AlAuTi [I4mm]; AM05; electronic density of states near the Fermi level (within about 0.2 eV): 0.564 states/eV per atom; mean Fermi velocity ⟨vF⟩: 3.851 10⁵ m/s
Ti3Ni5 [P4/mmm], (110) surface, 8.7 Å film; r2SCAN+rVV10; electronic density of states near the Fermi level (within about 0.2 eV): 0.767 states/eV per atom
MnScGe [P4/nmm]; DFT-HSE06; electronic density of states near the Fermi level (within about 0.2 eV): 0.350 states/eV per atom; spin polarization around the Fermi energy: -56.39 %; maximum site-projected spin moment: 3.837 μB
ReNaF6 [Fm-3m]; r2SCAN+D3(BJ)-ATM; electronic density of states near the Fermi level (within about 0.2 eV): 0.962 states/eV per atom; spin polarization around the Fermi energy: 100 %; maximum site-projected spin moment: 1.149 μB
(001) NiIr surface [I41/amd], 7.5 Å film; r2SCAN+rVV10; electronic density of states near the Fermi level (within about 0.2 eV): 1.604 states/eV per atom
Ir2Cr [P-62m]; DFT-r2SCAN; electronic density of states near the Fermi level (within about 0.2 eV): 0.916 states/eV per atom
NiFe2Te2 [Ibam]; r2SCAN+rVV10; electronic density of states near the Fermi level (within about 0.2 eV): 0.625 states/eV per atom; spin polarization around the Fermi energy: -32.10 %; maximum site-projected spin moment: 3.133 μB
Pd3Au4Cu [C2/m], (010) surface, 8.0 Å film; r2SCAN+SOC; electronic density of states near the Fermi level (within about 0.2 eV): 0.492 states/eV per atom
(101) Zn4Ag4Ba surface [I4/m], 8.1 Å film; DFT-PBEsol; electronic density of states near the Fermi level (within about 0.2 eV): 0.410 states/eV per atom
(11-20) tin carbide surface [R-3m], 7.1 Å film; r2SCAN+rVV10; electronic density of states near the Fermi level (within about 0.2 eV): 0.155 states/eV per atom
TaNbVW [F-43m], (110) surface, 11.2 Å film; DFT-r2SCAN; electronic density of states near the Fermi level (within about 0.2 eV): 1.168 states/eV per atom
Co2Ni2Cu [P-3m1], (10-10) surface, 8.5 Å film; DFT-PBEsol; electronic density of states near the Fermi level (within about 0.2 eV): 1.097 states/eV per atom; spin polarization around the Fermi energy: -67.63 %; maximum site-projected spin moment: 1.925 μB